DFT results

| crystal | symmetry | case | functional | remark | result |
|---|---|---|---|---|---|
| SnGe3Si2N8 | #12 | V(Ge)^{0} (4-fold site), 28-atom cell | r2SCAN | - | mean outward shift of the defect site's first shell of neighbours 0.152 Å; largest shift of a host atom 0.234 Å |
| La6GaSn2 | P-62m | (10-10) surface, 14.1 Å film | HSE06 | - | work function 2.53 eV |
| Ti2SiN | #166 | - | HISS | - | density of states within about 0.4 eV of the Fermi level 0.528 states/eV per atom |
| Sc4AsSe4 | #87 | (110) slab, 6.0 Å film | PET-OMat-S (machine-learned potential) | - | surface energy 0.83 J/m² |
| LiRaAgAs2 | #119 | (100) slab, 9.2 Å film | PBEsol | - | density of states within about 0.2 eV of the Fermi level 0.155 states/eV per atom |
| LaTa2Fe3 | #123 | (110) slab, 10.7 Å film | PBEsol | - | work function 3.54 eV |
| HgZn2SSe2 | #1 | - | HSE06 | - | volume 23.9 Å³ per atom |
| In3GaPSb3 | #8 | (010) slab, 8.8 Å film | SevenNet-l3i5 (machine-learned potential) | - | surface energy 0.36 J/m² |
| D022 TaAl3 | I4/mmm | Zr substituting for Ta, 20% Zr | PBEsol | - | density of states within about 0.4 eV of the Fermi level 0.226 states/eV per atom |
| YPtPdIn | #186 | V(Pd)^{0}, 32-atom cell, from the pure elements | optB88-vdW | doubtful: it includes the strain energy of another functional's geometry | formation energy 1.42 eV |
| SrCa2MgAu4 | #166 | In(Mg), 1 in 4 | PBEsol | - | density of states within about 0.4 eV of the Fermi level 0.510 states/eV per atom |
| Co4Pt3Ni | #71 | - | MACE-MPA-0 (machine-learned potential) | - | shear modulus (Hill average) 104.7 GPa; Young's modulus (Hill average) 272.6 GPa; Poisson's ratio (Hill average) 0.301; longitudinal speed of sound in a polycrystal 5.105 km/s; transverse speed of sound in a polycrystal 2.723 km/s; elastic Debye temperature 385.9 K |